Computed values

According to HSE06//r2SCAN+rVV10, a rearranged form of bare β-Si3N4(0001), after adsorbing 2.7 H per nm² (1.50 nm² cell) has a highest occupied state of the slab's upper half relative to the vacuum level of -6.37 eV and a CBM of the slab's upper half vs. vacuum of -2.27 eV.
According to r2SCAN+rVV10, initially bare bixbyite Y2O3(111), after replacing 1.5 O per nm² by 2 Br each (1.94 nm² cell) has a highest occupied state of the slab's upper half relative to the vacuum level of -7.04 eV and a CBM of the slab's upper half vs. vacuum of -2.47 eV.
According to r2SCAN+rVV10, the TiO2-terminated (001) surface of tetragonal SrTiO3, bare before adsorbing 0.8 HBr per nm² (surface area of 1.21 nm² per cell) has a highest occupied state of the slab's upper half relative to the vacuum level of -6.44 eV and a CBM of the slab's upper half vs. vacuum of -4.46 eV.
At the HSE06//r2SCAN+rVV10 level, H-passivated Ge(110) slab, one H per top Ge atom, with 1.5 H per square nanometre adsorbed on it (surface area of 1.36 nm² per cell) (remark: a rebuilt layer, which a real surface needn't reach; r2SCAN+rVV10 missed its lab check on level shifts) shows a highest occupied state of the slab's upper half relative to the vacuum level of -4.67 eV and a CBM of the slab's upper half vs. vacuum of -3.25 eV.
According to HSE06//r2SCAN+rVV10, initially clean monoclinic HfO2(-111) with 5.3 HBr per nm² adsorbed (surface area of 1.31 nm² per cell) (remark: a rebuilt layer, which a real surface needn't reach) has a highest occupied state of the slab's upper half relative to the vacuum level of -7.67 eV and a CBM of the slab's upper half vs. vacuum of -3.02 eV.
According to r2SCAN+rVV10, pristine rutile GeO2(110) after adsorption of 3.7 HCl/nm² (surface area of 1.07 nm² per cell) (remark: sensitive to the slab's thickness) has a highest occupied state of the slab's upper half relative to the vacuum level of -7.75 eV and a CBM of the slab's upper half vs. vacuum of -4.94 eV.
According to r2SCAN+rVV10, a rearranged form of hydroxylated hexagonal La2O3(0001), with OH, after replacing 5.0 OH per nm² by Br (1.20 nm² cell) (remark: a rebuilt layer, which a real surface needn't reach) has a highest occupied state of the slab's upper half relative to the vacuum level of -6.93 eV and a CBM of the slab's upper half vs. vacuum of -2.91 eV.
According to HSE06//r2SCAN+rVV10, 4H-SiC(000-1), with one H on each top C atom, after replacing 9.2 H per nm² by Cl (0.98 nm² cell) (remark: a rebuilt layer, which a real surface needn't reach; on the hexagonally stacked one of this polytype's two terraces; r2SCAN+rVV10 missed its lab check on level shifts) has a highest occupied state of the slab's upper half relative to the vacuum level of -6.06 eV and a CBM of the slab's upper half vs. vacuum of -3.74 eV.
At the r2SCAN+rVV10 level, HF-treated Al2O3(1-102) (alpha phase, bare before treatment, 12.3 molecules adsorbed per nm²) (surface area of 1.22 nm² per cell) (remark: a rebuilt layer, which a real surface needn't reach) shows a highest occupied state of the slab's upper half relative to the vacuum level of -8.05 eV and a CBM of the slab's upper half vs. vacuum of -1.86 eV.
At the r2SCAN+rVV10 level, HF-loaded (4.1 per nm²) GaN(10-10) with one F bound to each top Ga and one H bound to each top N (surface area of 0.99 nm² per cell) (remark: a rebuilt layer, which a real surface needn't reach) shows a highest occupied state of the slab's upper half relative to the vacuum level of -7.85 eV and a CBM of the slab's upper half vs. vacuum of -5.24 eV.
According to r2SCAN+rVV10, initially clean monoclinic WO3(001) with 5.5 HF per nm² adsorbed (surface area of 1.08 nm² per cell) has a highest occupied state of the slab's upper half relative to the vacuum level of -8.31 eV and a CBM of the slab's upper half vs. vacuum of -6.10 eV.
According to r2SCAN+rVV10, diamond(100)-(2×1), with one H on each dimer atom, after replacing 11.9 H per nm² by F (surface area of 1.01 nm² per cell) (remark: this method missed its lab check on level shifts) has a highest occupied state of the slab's upper half relative to the vacuum level of -7.57 eV and a CBM of the slab's upper half vs. vacuum of -2.31 eV.
At the HSE06//r2SCAN+rVV10 level, hydroxylated monoclinic ZrO2(001), with 7.5 bridging OH per nm², after adsorbing 0.9 HF per nm² (1.07 nm² cell) shows a highest occupied state of the slab's upper half relative to the vacuum level of -7.90 eV and a CBM of the slab's upper half vs. vacuum of -2.41 eV.
According to r2SCAN+rVV10, AlN(0001), with NH2 on three in four of the top Al atoms and NH3 on the rest, after adsorbing 2.0 HF per nm² (1.00 nm² cell) (remark: the polar slab has an unscreened field) has a highest occupied state of the slab's upper half relative to the vacuum level of -4.79 eV and a CBM of the slab's upper half vs. vacuum of -0.75 eV.
At the r2SCAN+rVV10 level, a Cu2O(111) slab with 9.7 HBr per nm² adsorbed on its originally bare surface (surface area of 1.24 nm² per cell) (remark: a rebuilt layer, which a real surface needn't reach) shows a highest occupied state of the slab's upper half relative to the vacuum level of -5.37 eV and a CBM of the slab's upper half vs. vacuum of -3.94 eV.